formula	symmetry	functional	result
Cu2MnSiSe4	I-42m, #121	DFT (r2SCAN)	net magnetic moment 0.0 μB/atom
EuBN2	R-3c, #167	DFT (r2SCAN)	field gradient Vzz (B) 2.65 ×10²¹ V/m²; field gradient's asymmetry (B) 0.13; quadrupole coupling size (B) 2.60 MHz; highest NQR line (B) 1.30 MHz
Ca2MgCr2O8·2H2O	P-1, #2	r²SCAN+U	volume 10 Å³/atom
ordered RhSn0.5Si0.5	Pmmn, #59	DFT (r2SCAN)	electrons per atom (filled shells, Si 3p) 2.5; band centre from the Fermi level (filled shells, Si 3p) -4.44 eV
CuAu2Te4	C2/m, #12	DFT (r2SCAN)	reflectance (450 nm) 52 %; reflectance (550 nm) 63 %; reflectance (633 nm) 80 %; reflectance (650 nm) 82 %
MgSc6Te8	Fm-3m, #225	r²SCAN+rVV10	wavelength (dip in reflectance) 400 nm; reflectance (dip in reflectance) 30 %
MnPd5	P-62m, #189	DFT (r2SCAN)	formation energy -0.2 eV/atom
GdPtAl	Pnma, #62	DFT (r2SCAN)	sizes of spin moments (with spin-orbit coupling, Gd) 7.06 μB